When Pd7Se4(001) surface (space group P21212, no. 18) is calculated with DFT (r2SCAN), the surface energy is 0.83 J/m².

We ran RPBE on Ni3RhSi4(011) surface (space group P21/m, no. 11) (spin-restricted) and found that its surface energy is 1.50 J/m².